DFT results

Calculations on a carbon substitutional on oxygen in polar orthorhombic hafnium oxide [No. 29] (charge state -2, 4-fold coordinated O site, C1 symmetry) with HSE06 at r2SCAN's lattice yield a ⟨d(C–Hf)⟩ over 4 Hf neighbors of the defect C of 2.100 Å.